Computed values

CH₃O_ads → CH₃_ads + O_ads on aluminum-terminated theta-phase CuAl₂(001) | harmonic transition-state theory on r2SCAN+rVV10//rev-vdW-DF2 (remark: the same calculation in rev-vdW-DF2 missed its lab check on barriers) | log10 of the forward rate constant in s⁻¹ (200 °C): 2.5 | log10 of the forward rate constant in s⁻¹ (300 °C): 4.5 | log10 of the forward rate constant in s⁻¹ (400 °C): 6.0 | log10 of the backward rate constant in s⁻¹ (300 °C, per site at unit coverages): -8.6
the reaction MoO2Br2* + Si* → MoO2Br* + SiBr* on Si-terminated tetragonal MoSi2(112) | harmonic transition-state theory on optB88-vdW//rev-vdW-DF2 (remark: the same calculation in rev-vdW-DF2 missed its lab check on barriers) | log10 of the forward rate constant in s⁻¹ (200 °C, per site at unit coverages): 2.4 | log10 of the forward rate constant in s⁻¹ (300 °C, per site at unit coverages): 4.1 | log10 of the forward rate constant in s⁻¹ (400 °C, per site at unit coverages): 5.3
elementary step cyclo[C(C(CH₂)₂)CCHC(CH₃)CHCH]* + O* -> cyclo[C(C(CH)(CH₂))CCHC(CH₃)CHCH]* + OH* on the Ru(10-15) surface | harmonic transition-state theory on RPBE//rev-vdW-DF2 | log10 of the forward rate constant in s⁻¹ (200 °C, per site at unit coverages): -0.1 | log10 of the forward rate constant in s⁻¹ (300 °C, per site at unit coverages): 2.3 | log10 of the forward rate constant in s⁻¹ (400 °C, per site at unit coverages): 3.9 | log10 of the backward rate constant in s⁻¹ (300 °C, per site at unit coverages): 1.4
the reaction CH2CCHCCH2* → CH2CCH* + CH2C* on Al/Sc-terminated Al3Sc(111) | harmonic transition-state theory on optB88-vdW//rev-vdW-DF2 (remark: the same calculation in rev-vdW-DF2 missed its lab check on barriers) | log10 of the forward rate constant in s⁻¹ (200 °C): 3.1 | log10 of the forward rate constant in s⁻¹ (300 °C): 5.0 | log10 of the forward rate constant in s⁻¹ (400 °C): 6.3 | log10 of the backward rate constant in s⁻¹ (300 °C, per site at unit coverages): 4.8
reaction Ni(dmap)2* + O* → Ni(CH3N(CH2)CH2CH(CH3)O)(dmap)* + OH* on Ni(111), dmap: 1-dimethylamino-2-propoxide | harmonic transition-state theory on rev-vdW-DF2 (remark: this method missed its lab check on barriers) | log10 of the forward rate constant in s⁻¹ (200 °C, per site at unit coverages): -0.3 | log10 of the forward rate constant in s⁻¹ (300 °C, per site at unit coverages): 1.9 | log10 of the forward rate constant in s⁻¹ (400 °C, per site at unit coverages): 3.6 | log10 of the backward rate constant in s⁻¹ (300 °C, per site at unit coverages): 0.2
the reaction Al(N(CH3)2)F2* → Al(N(CH3)2)F* + F* on Al-terminated Al3Ta(110) | harmonic transition-state theory on RPBE//rev-vdW-DF2 | log10 of the forward rate constant in s⁻¹ (200 °C): 6.2 | log10 of the forward rate constant in s⁻¹ (300 °C): 7.4 | log10 of the forward rate constant in s⁻¹ (400 °C): 8.3 | log10 of the backward rate constant in s⁻¹ (300 °C, per site at unit coverages): 12.9 | log10 of the reaction probability per collision from the gas (300 °C): 0.0
the reaction Al(CH3)3* → Al(CH3)2* + CH3* on Mo(110) precovered with 7.1 F per nm², 1.12 nm² cell | harmonic transition-state theory on r2SCAN+rVV10//rev-vdW-DF2 (remark: the same calculation in rev-vdW-DF2 missed its lab check on clean surfaces' barriers; the layer rearranges into a higher form than its reference, and a lower one may exist; no saddle, as the path falls straight to the products; may be too fast, as any rise to the separated fragments isn't counted) | log10 of the forward rate constant in s⁻¹ (200 °C): 13.0 | log10 of the forward rate constant in s⁻¹ (300 °C): 13.1 | log10 of the forward rate constant in s⁻¹ (400 °C): 13.1 | log10 of the reaction probability per collision from the gas (300 °C, if the layer doesn't block it): 0.0
reaction Ir(MeCp)* + O* → Ir(cyclo[C(CH2)CHCHCHCH])* + OH* on Ir(211) | harmonic transition-state theory on optB88-vdW//rev-vdW-DF2 (remark: the same calculation in rev-vdW-DF2 missed its lab check on barriers) | log10 of the forward rate constant in s⁻¹ (200 °C, per site at unit coverages): 1.3 | log10 of the forward rate constant in s⁻¹ (300 °C, per site at unit coverages): 3.2 | log10 of the forward rate constant in s⁻¹ (400 °C, per site at unit coverages): 4.6 | log10 of the backward rate constant in s⁻¹ (300 °C, per site at unit coverages): -0.4
CH₂NCH* → CH₂NC* + H* on the Si-terminated NiSi₂(111) surface | harmonic transition-state theory on rev-vdW-DF2 (remark: this method missed its lab check on barriers; the surface itself rearranges) | log10 of the forward rate constant in s⁻¹ (200 °C): 2.4 | log10 of the forward rate constant in s⁻¹ (300 °C): 4.5 | log10 of the forward rate constant in s⁻¹ (400 °C): 5.9
reaction Hacac* → acac* + H* on Si-terminated PtSi(011) (axes b < a < c), Hacac: acetylacetone (enol), acac: acetylacetonate | harmonic transition-state theory on RPBE//rev-vdW-DF2 | log10 of the forward rate constant in s⁻¹ (200 °C): 6.0 | log10 of the forward rate constant in s⁻¹ (300 °C): 7.4 | log10 of the forward rate constant in s⁻¹ (400 °C): 8.4 | log10 of the backward rate constant in s⁻¹ (300 °C, per site at unit coverages): -0.6 | log10 of the reaction probability per collision from the gas (300 °C): -5.2
reaction Mo(N(CH3)2)3(NH)* → Mo(N(CH3)2)3* + NH* on Mo/N-terminated β-Mo2N(001) | harmonic transition-state theory on r2SCAN+rVV10//rev-vdW-DF2 (remark: the same calculation in rev-vdW-DF2 missed its lab check on barriers) | log10 of the forward rate constant in s⁻¹ (200 °C): 0.5 | log10 of the forward rate constant in s⁻¹ (300 °C): 2.7 | log10 of the forward rate constant in s⁻¹ (400 °C): 4.3 | log10 of the backward rate constant in s⁻¹ (300 °C, per site at unit coverages): 1.9
the reaction RhF4* → RhF3* + F* on Al/Rh-terminated RhAl(110) | harmonic transition-state theory on r2SCAN+rVV10//rev-vdW-DF2 (remark: the same calculation in rev-vdW-DF2 missed its lab check on barriers; further bonds break past the saddle) | log10 of the forward rate constant in s⁻¹ (200 °C): 7.4 | log10 of the forward rate constant in s⁻¹ (300 °C): 8.7 | log10 of the forward rate constant in s⁻¹ (400 °C): 9.7 | log10 of the backward rate constant in s⁻¹ (300 °C, per site at unit coverages): 13.1